Computed values

## single Cl-for-O substitution in an amorphous oxide with cation composition In:Ga:Zn = 1:4:1
DD-PBE0 results
remark: a learned potential made the glass; not checked against measurements; the sites that gave a value needn't be typical
O vacancy filling energy standard deviation across sites (½Cl2 as the source, initial charge 0, final charge +1, Fermi energy at the CBM): 0.57 eV
O vacancy filling energy standard deviation across sites (½Cl2 as the source, initial charge +2, final charge +1, Fermi energy at the CBM): 0.68 eV